We ran HSE06 on r2SCAN geometries on an In atom (bonded to 5 O; 3.61 Å from the defect) at an O vacancy (charge +2; the missing O was bonded to 4 In; nearest metals In at 2.0 Å, In at 2.6 Å, In at 2.6 Å, In at 2.7 Å and In at 3.6 Å) in a-InGaZnO (In:Ga:Zn = 4:1:1) (remark: such values missed their lab check, which had only other elements; a learned potential made the glass; includes a lasting rearrangement of the glass; the sign means little, as η is near 1) and found that its quadrupole coupling C_Q of ¹¹⁵In is 84 MHz.